DFT results

## At6Fr2LiY (Fm-3m, #225)
DFT-r2SCAN results
lattice constant a: 12.40 Å

## InGa$_{2}$Al$_{3}$Sb$_{6}$ (Cm)
DFT-r2SCAN results
lattice constant a: 14.57 Å
lattice constant b: 4.400 Å
lattice constant c: 12.46 Å

## wadsleyite (Mg2SiO4) (Imma), Te substituting for Mg (site 2 of 3), 1 in 16
DFT-HSE06 results
lattice constant a: 5.842 Å
lattice constant b: 11.45 Å
lattice constant c: 8.323 Å
mean distance from the doped site to its 6 nearest neighbours: 2.384 Å
change in volume per atom: 3.428 %

## TiNb$_{10}$ (C2/m)
DFT-r2SCAN results
lattice constant a: 13.56 Å
lattice constant b: 4.702 Å
lattice constant c: 7.126 Å

## Y$_{2}$Cu$_{3}$InGa$_{4}$ (C222)
DFT-r2SCAN results
lattice constant a: 5.781 Å
lattice constant b: 5.811 Å
lattice constant c: 10.66 Å

## YCuIn5 (P4/mmm)
DFT-r2SCAN results
lattice constant a: 4.676 Å
lattice constant c: 7.410 Å

## Ni2Se3 (R-3)
DFT-PBEsol results
lattice constant a: 6.195 Å
lattice constant c: 14.96 Å
density: 7.098 g/cm³
mean distance to the nearest neighbour: 2.381 Å
mean distance from Ni to its 6 nearest neighbours: 2.410 Å

## MgCr$_{2}$O$_{4}$ (Cmcm), F-for-O substitution (FO) (next to 3 Cr and 2 Mg), 1 in 24
DFT-r2SCAN results
remark: not the ground state
lattice constant a: 2.875 Å
lattice constant b: 9.511 Å
lattice constant c: 9.683 Å
mean distance from the doped site to its 5 nearest neighbours: 2.239 Å
change in volume per atom: 0.401 %